Calculated properties

HfSiO4 (I41/amd), Si on Hf's site next to Si on Hf's site, charge +2, spin 1, about C1 symmetry, nucleus: O with 1 Si at 1.67 Å and 1 Hf at 2.16 Å, 2.84 Å from the atom with the most spin by HSE06 => a_iso(¹⁷O) -28.4 MHz, electron–nuclear dipolar coupling constant T for ¹⁷O (A∥ = A_iso + 2T) -62.9 MHz, ¹⁷O C_Q -13.6 MHz, EFG asymmetry (V_xx − V_yy)/V_zz 0.64, Voronoi spin population of the atom 0.824 electrons, s contribution to the site's PAW-sphere spin magnetisation 0.013 electrons
beta-Ga2O3 (C2/m), Be on Ga's site next to S on O's site, charge 0, spin 1/2, on the Ga site with 4 O at a mean 1.84 Å and the O site with 3 Ga at a mean 1.91 Å, about Cs symmetry, nucleus: O with 4 Ga at 1.87 to 2.09 Å, 2.99 Å from the atom with the most spin, mean of 2 alike by DD-PBE0 on HSE06 geometries (remark: this charge is never the stable one) => a_iso(¹⁷O) -3.07 MHz, electron–nuclear dipolar coupling constant T for ¹⁷O (A∥ = A_iso + 2T) -2.95 MHz, ¹⁷O C_Q -2.60 MHz, Voronoi spin population of the atom 0.017 electrons
alpha-Al2O3 (R-3c), Ru on Al's site, charge +2, spin 3/2, about C3 symmetry, nucleus: O with 4 Al at 1.85 to 2.00 Å, 3.48 Å from the atom with the most spin, mean of 3 alike by DD-PBE0 on HSE06 geometries => a_iso(¹⁷O) -0.63 MHz, electron–nuclear dipolar coupling constant T for ¹⁷O (A∥ = A_iso + 2T) -0.51 MHz, ¹⁷O C_Q 2.29 MHz, Voronoi spin population of the atom 0.004 electrons
m-hafnium oxide, N_O-Ba_Hf associate, charge +2, spin 1/2, on the O site with 3 Hf at a mean 2.08 Å, about C1 symmetry, nucleus: O with 1 N at 1.34 Å, 2 Hf at 2.11 to 2.53 Å and 1 Ba at 2.46 Å, 1.34 Å from the atom with the most spin by PBEsol on HSE06 geometries => a_iso(¹⁷O) -5.40 MHz, electron–nuclear dipolar coupling constant T for ¹⁷O (A∥ = A_iso + 2T) -25.7 MHz, ¹⁷O C_Q -11.7 MHz, Voronoi spin population of the atom 0.147 electrons